Calculated properties

t-LaNbO₄, substitutional strontium impurity at the lanthanum site (SrLa), on 1 of 4 sublattice sites by PBEsol (remark: doubtful: it includes the strain energy of another functional's geometry) -> substitutional energy 3.71 eV
AlB2-type VB₂ in P6/mmm, substitutional carbon impurity at the boron site (C_B), on 1 of 16 sublattice sites by PBEsol -> substitutional energy 2.04 eV
InGa₂PAs₂ in P3m1, substitutional cadmium impurity at the gallium site (CdGa) (next to 1 As and 3 P), on 1 of 8 sublattice sites by PBE -> substitutional energy 0.76 eV
TaV4Cr in F-43m, Nb substituting for Ta, 1 in 4 by PBE -> substitutional energy 0.23 eV